First-principles data

Mg2Sc2InGaC4 [I-42m] / DFT-PBE (remark: doubtful: it includes the strain energy of another functional's geometry) / mixing enthalpy with respect to P-4m2 MgScInC2 and P-4m2 MgScGaC2 5.181 meV per atom